CdBaAsF (space group P4/nmm), (100) facet, 13.1 Å thick film / PBEsol / surface energy 0.7 J/m²
VAu3 intermetallic (space group P4/nmm), (110) facet, 4.4 Å thick film / PBEsol / surface energy 1.3 J/m²
PdNi3 (space group C2/m), (010) surface, 3.9 Å film / PBEsol / surface energy 2.4 J/m²
Sc4TiAs5 (space group I4/m), (110) surface, 11.9 Å film / PET-OMat-S (machine-learned potential) / surface energy 1.0 J/m²
Ti6In2O (titanium indium oxide) (space group Fm-3m), (111) facet, 19.1 Å thick film / LDA (remark: doubtful: it includes the strain energy of another functional's geometry) / surface energy 2.2 J/m²
PtAu intermetallic (space group Cmmm), (100) facet, 8.3 Å thick film / r²SCAN+SOC / surface energy 2.0 J/m²
BaZnGe3 (barium zinc germanide) (space group I4mm), (100) facet, 9.4 Å thick film / BLYP (remark: doubtful: it includes the strain energy of another functional's geometry) / surface energy 0.3 J/m²
ScNb2O6 (scandium niobium oxide) (space group P21/c), (010) facet, 7.1 Å thick film / HSE06 (remark: doubtful: it includes the strain energy of another functional's geometry) / surface energy 0.8 J/m²
BaCu2P4 (space group Fddd), (010) surface, 12.6 Å film / HSE12s (remark: doubtful: it includes the strain energy of another functional's geometry) / surface energy 0.7 J/m²
AgRaPoF (space group P4/nmm), (100) facet, 9.4 Å thick film / r²SCAN / surface energy 0.3 J/m²
Zr2Ge (zirconium germanide) (space group I4/mcm), (101) facet, 8.3 Å thick film / PBEsol / surface energy 2.1 J/m²
Au2GeBi2 (space group P-1), (001) surface, 9.0 Å film / LDA (remark: doubtful: it includes the strain energy of another functional's geometry) / surface energy 0.8 J/m²
HfNi7As2 (hafnium nickel arsenide) (space group I4/mmm), (100) facet, 3.7 Å thick film / HSE06 (remark: doubtful: it includes the strain energy of another functional's geometry) / surface energy 1.6 J/m²
PtIn5 intermetallic (space group I4/mcm), (110) facet, 10.5 Å thick film / PET-OMat-S (machine-learned potential) / surface energy 0.4 J/m²
CoSc2SiGe (space group C2/m), (001) facet, 8.3 Å thick film / HSE06 (remark: doubtful: it includes the strain energy of another functional's geometry) / surface energy 1.3 J/m²
CaPb4S5 (calcium lead sulfide) (space group Immm), (100) facet, 8.3 Å thick film / SG4 / surface energy 0.4 J/m²